DFT results

According to r2SCAN meta-GGA, a slab cut parallel to the (11-20) plane of SrCu (with a thickness of about 8 Å) has a density of states within about 0.2 eV of the Fermi level of 0.498 states/eV per atom.